Simulation summary

When Ru5Cu2Al3 (P2/m, no. 10) (under an applied pressure of 20 GPa) is calculated with GGA-PBEsol, the longest Ru bond length in the first coordination shell is 2.904 angstrom and the relative volume change is -7.151 %. We ran SevenNet-l3i5 (machine-learned potential) on TiZrS3O (Amm2) (remark: without LO-TO splitting) and found that its ω_max(Γ) is 572 cm-1. We ran DFT-LDA on GeGa2Te4 (R3m) (+1.6% biaxial strain in the (0001) plane, other dimensions held) and found that its strain energy is 5.496 meV/atom and its half-trace of the in-plane stress tensor (compression negative) is 1.970 GPa. When KYCo2O6 (P4/mmm) is calculated with MACE-MPA-0 (machine-learned potential), the volume is 11.0 A^3/atom.